First-principles data

Task: estimate the r2SCAN result for GaLaGe (Cc, monoclinic).
Answer: Fermi-level density of states 0.20 per eV per atom

Task: estimate the r2SCAN result for Ga2Au4Sr3 (C2/m, monoclinic).
Answer: Fermi-level density of states 0.53 per eV per atom